DFT results

| Crystal | Symmetry | System | Method | Remark | Result |
|---|---|---|---|---|---|
| TiCo2In | Fm-3m | - | PBEsol+SOC | - | N(E) within ~0.2 eV of E_F 0.468 states/eV per atom; max. atomic spin moment m_s 0.652 Bohr magnetons; largest orbital moment magnitude on any atom 0.024 Bohr magnetons |
| TiNbGe | Pmmn | cell parameters taken from TiMoGe | DFT (PBEsol) | - | electron-phonon interaction constant lambda 0.478; electron MFP at room temperature 3.987 nm |
| BaCoS2O8 | C2/m | - | DFT (PBEsol) | doubtful: the cells may differ in a second way, such as a distortion that only some of them made, so their differences needn't come from the stated change | lowest zone-center optical phonon frequency (negative if imaginary) 40.86 cm^-1 |
| TlCdRhCl6 | P312 | -1% biaxial strain in the (10-10) plane | HSE06 hybrid DFT | - | cell length c 7.036 Å; calculated density 4.029 g/cc; mean nearest-neighbour distance 2.471 Å; shortest Tl nearest-neighbour distance 3.210 Å; longest Tl bond length in the first coordination shell 3.244 Å; out-of-plane strain normal to (10-10) 0.840 % |
| rock-salt magnesium selenide | Fm-3m | -1.5% [111] uniaxial strain | r2SCAN meta-GGA | - | energy difference ΔE with respect to the unstrained lattice 1.720 meV per atom; uniaxial stress (tension positive) -1.778 GPa |
| Heusler Co2MnSb | - | under an applied pressure of 6 GPa | r2SCAN meta-GGA | - | N(E) within ~0.2 eV of E_F 0.188 states/eV per atom; average Fermi velocity 8.472 10⁵ m/s; DOS spin polarization near E_F 99.98 %; max. atomic spin moment m_s 3.632 Bohr magnetons |
| Rb2BaCd2O4 | C2/m | cell parameters taken from Cs2BaCd2O4 | HSE06 hybrid DFT | without LO-TO splitting | ω_max(Γ) 465 cm^-1 |
| Y2Hf2RuIr3 | I4mm | - | MACE-MPA-0 (machine-learned potential) | - | cell volume per atom 18.8 Å³/atom |
| BaLaSn2O6 | Fm-3m | - | HSE06 hybrid DFT | doubtful: the average over energy may be far from the value at the Fermi level itself, and can even change the other way | N(E) within ~0.2 eV of E_F 0.172 states/eV per atom |
| YBiO2I2 | P4mm | - | DFT-LDA | - | cell volume per atom 22.9 Å³/atom |
| Mg3Zn3Se5Te | P3m1 | - | r2SCAN-L | - | formation enthalpy -1.03 eV atom⁻¹ |
| CaSF | C2/m | - | SOGGA | - | ε(0) 8.9 |